Calculated properties

| Formula | Space group | Case | Theory | Result |
|---|---|---|---|---|
| HfNb2C2(011) slab | Immm, orthorhombic | outermost layer Nb, subsurface C | r²SCAN | outward relaxation of surface Nb atoms relative to the slab center -0.13 Å |
| Ag4SiO4(111) slab | P4_2/n, tetragonal | outermost layer O, subsurface Ag | r²SCAN | outward relaxation of surface O atoms relative to the slab center -0.24 Å |